CrCdAlF6 (P312), on the lattice of CrCdInF6 by SevenNet-l3i5 (machine-learned potential) (remark: without LO-TO splitting) → highest phonon wavenumber at q = 0 (without LO–TO splitting) 477 1/cm
La2Rh (R-3m), ε_biax = -2.4% in the (0001) plane by DFT-HSE06 (remark: without LO-TO splitting) → highest phonon wavenumber at q = 0 (without LO–TO splitting) 129 1/cm